Calculated properties

compound; system; theory; remark; result
cubic gallium(III) arsenide; copper–silicon defect pair (CuGa–SiGa), charge -1, Cs symmetry, local vibrational mode: the 2nd highest of 3; r2SCAN meta-GGA; -; "harmonic wavenumber 363 cm-1; harmonic wavenumber (64-site cell, one k-point) 364 cm-1; harmonic wavenumber (³⁰Si in place of ²⁸Si at the defect's Si) 353 cm-1"
hydroxylated (0001) surface of α-Al2O3 at a bridging OH coverage of 15.3 nm⁻²; band of the O-H stretch of hydrogen-bonded OH bonded to two Al (2 modes per cell) at the reacting site after the step O-SiMe3* + TiCl4 → O-TiCl3* + SiMe3Cl (earlier: SiMe3(NMe2) binds at O-H and loses NMe2 as HNMe2), 1.4 nm² cell; GGA-PBEsol; "such values missed their lab check in r2SCAN+rVV10; the product may have lower forms"; harmonic wavenumber (intensity-weighted mean) 3530 cm-1